| crystal | space group | system | functional | remark | result |
|---|---|---|---|---|---|
| low-cristobalite SiO2(101) (single-silanol coverage: 4.9 nm⁻²) | - | band of the Si-O stretch of OH bonded to Si (mixed with the motion of the slab's own bonds; the higher in wavenumber of 2 such; one mode per cell) at the reacting site before the step O-HfCl3* + O → O-HfOCl2* + Cl (earlier: HfCl4 binds at O-H and loses Cl as HCl), cell covering 1.6 square nanometres | GGA-PBEsol | not checked against measurements; rough, from few k-points | infrared band strength per cell, summed over the two in-plane axes 110 km/mol |
| AuAl2 | Fm-3m | free-standing 1.04 nm thick (111) film, 9 atomic layers, both faces Al-terminated and cut 0.87 Å above the next Au layer | RPBE on rescaled r²SCAN geometries | - | density of states at the Fermi level 0.514 states/(eV atom) |
| Al0.67Sc0.33N:Zn,O (layered hexagonal, planarity enforced, Zn = 2.08% of cations, O = 2.08% of anions) | - | fully relaxed, single Al31Sc16ZnN47O SQS | HSE06 on r²SCAN+rVV10 geometries | not checked against measurements | E − E_wz 72.9 meV per formula unit |
| non-crystalline In–Ga–Zn oxide with [In]:[Ga]:[Zn] = 3:1:2 | - | In atom (neighbours O at 2.02, 2.10, 2.18 and 2.49 Å; H at 1.70 Å; nearest metal In at 3.19 Å; 1.7 Å from the defect) at an O vacancy with one H 2.3 Å away (charge -1; as H on metal; the missing O was bonded to 3 In and 1 Ga; the metals nearest to the vacant site are Ga at 1.8 Å, In at 2.1 Å, In at 2.3 Å, In at 2.7 Å and Zn at 3.0 Å) | LAK on r²SCAN geometries | such values missed their lab check, which had only other elements; a learned potential made the glass; the structure isn't a minimum in HSE06; it may ionize in a larger cell; metals trap two of the electrons, and in HSE06 such forms are almost never as stable as charge +1; the sign means little, as η is near 1 | ¹¹⁵In quadrupolar coupling constant C_Q -351 MHz; η_Q 0.95 |
| Ir grown on Ir(100) by thermal ALD with alternating CpIr(CO)2 and H2 pulses | - | doses: 10 Pa for 2 s then 100 Pa for 10 s, with 5 s purges | a mean-field microkinetic model on optB88-vdW//rev-vdW-DF2 (worse than guessing on published processes) | this model missed its lab check; the precursor already loosens a ligand as it lands; the model has no sink for the precursor's carbon, so any that stays limits growth; self-limited growth | net growth per cycle of iridium at a deposition temperature of 300 °C 2.5 atoms/nm²; net growth per cycle of iridium at a deposition temperature of 400 °C 3.3 atoms/nm² |
| RuAl | Pm-3m | Br trapped at a vacancy of Al, Br next to 8 Ru and 6 Al, including the vacancy's formation, Br taken from Br2 gas, removed Al referred to the pure element | PBEsol on rescaled r²SCAN geometries | not checked against measurements | E_sol (no ZPE) 3.65 eV; solution energy including r2SCAN zero-point energy 3.67 eV |
| bare Ta(110) facet | - | reaction F* + SiF3* → SiF4 (ligand's removal by a reducing agent's fragment; following SiF4 → SiF3* + F*; the grafted Si is bonded to three Ta of the surface), cell cross-section 1.23 nm² parallel to the surface | transition-state theory on rev-vdW-DF2//r²SCAN+rVV10 | not checked against measurements; its electronic state is in doubt; the products lie above the transition state | lg(k/s⁻¹) at 100 °C 0.8; lg(k/s⁻¹) at 200 °C 3.5; lg(k/s⁻¹) at 300 °C 5.2; lg(k/s⁻¹) at 400 °C 6.4 |
| amorphous oxide of In and Ga in the atomic ratio 2:1 | - | O atom (bonded to 3 In and 1 Ga at 1.96 to 2.19 Å), undefected host, quenched structure no. 4 | LAK on r²SCAN geometries | such values missed their lab check; a learned potential made the glass | ¹⁷O quadrupole coupling constant (C_Q) 1.70 MHz |
| oxygen vacancy near the a-Al2O3/a-SiO2 interface | - | 2.6 Å deep in a-Al2O3, measured from interface 1 | r²SCAN | one site in one model; shallow levels aren't counted; includes a wider rearrangement of the stack; a lower structure may be missing | preferred charge state for a Fermi level at the valence band top of amorphous Al2O3 2 e; q(E_F = E_CBM), a-Al2O3 -2 e |
| a shorted capacitor of wurtzite Al0.67Sc0.33N (0001) between Ir(111) electrodes | - | 8 cation planes thick, ordered alloy with zigzag chains of the rarer cation, fcc Ir strained to fit the film, abrupt single-domain model, polarized from bottom to top, with one N moved from the film's outermost layer into the electrode at the bottom interface, one per 55 Å², neutral cell, planes counted from the interface that the polarization points away from | r²SCAN+rVV10 | not checked against measurements | LDOS at E_F (cation plane 1) 0.035 per eV per cation; LDOS at E_F (cation plane 2) 0.0034 per eV per cation; LDOS at E_F (cation plane 3) 0.00054 per eV per cation; LDOS at E_F (cation plane 4) 9.4e-05 per eV per cation; LDOS at E_F (cation plane 5) 0.00023 per eV per cation; LDOS at E_F (cation plane 6) 0.00090 per eV per cation |
| cubic BN | F-43m | PKA on the B sublattice, primary knock-on atom with 4 bonds to N, initial velocity along [-1 1 0.2], 43° from head-on with a bonded neighbor, aimed 0.3 Å wide of the B atom 2.5 Å ahead, 184-atom system at 0 K | r²SCAN molecular dynamics | not checked against measurements; from the kinematics of one head-on collision with a free atom | minimum incident Xe ion energy to transfer the threshold displacement energy (any surviving defect) 398 eV; threshold electron energy for any lasting knock-on damage 397 keV |
| N2O on C2H5/Ru(0001) at a precoverage of 4.9 C2H5/nm² | - | 1.02 nm² of surface per periodic cell | r²SCAN+rVV10//rev-vdW-DF2 | the same calculation in rev-vdW-DF2 missed its lab check on clean surfaces; an adsorbed state may be short-lived; the layer has a lower arrangement that the search missed; the search may have missed a lower arrangement of the layer | adsorption energy difference from the bare surface (positive if weaker) -0.03 eV |
| a-Ga2O3 | - | O atom (bonded to 3 Ga at 1.87 to 1.92 Å), undefected host, quenched structure no. 7 | r²SCAN with semicore states | such values missed their lab check; a learned potential made the glass | ¹⁷O quadrupole coupling constant (C_Q) 5.75 MHz |
| orthorhombic MoN | Pnma | Na diffusion via vacancies, Mo-site substitution plus Mo vacancy, b < c < a cell convention | PBEsol on r²SCAN geometries | not checked against measurements; the perfect host can distort, which makes this less sure; a structure wasn't relaxed in its final electronic state; activation energies built on it missed their lab check | energy barrier for migration parallel to [010] 2.94 eV; upper bound on the migration barrier within the (100) plane 3.27 eV; upper-bound activation energy for migration in three dimensions 3.64 eV; peak energy of the highest impurity–vacancy exchange step, measured from the most strongly bound impurity–vacancy pair 1.27 eV |
| Si dangling bond (Si_2O≡Si•) near the interface of the HfO2/SiO2 stack with Si(001) (model 2) | - | 0.5 Å into the Si from interface 1, the upper (001) face of Si against SiO2, total charge 0, reaction: Si• + H2 → Si-H + H | HISS | one path at one site in one model; the same calculation in HSE06 missed its lab check | reaction energy from isolated reactants to isolated products 0.81 eV |
| polar orthorhombic (Pca21) Hf0.5Zr0.5O2 with Ga on 12.5% of the cation sites and compensating vacancies on 3.12% of the O sites | - | clamped to the polar phase's (111) plane at 0% biaxial strain, in its own lowest orientation, one quasi-random Hf14Zr14Ga4O62 cell | HSE06 on r²SCAN+rVV10 geometries | not checked against measurements | highest occupied level relative to that of the polar Pca2_1 film, aligned at the anions 0.00 eV; conduction-band offset relative to the polar Pca21 film (anion-aligned) 0.01 eV |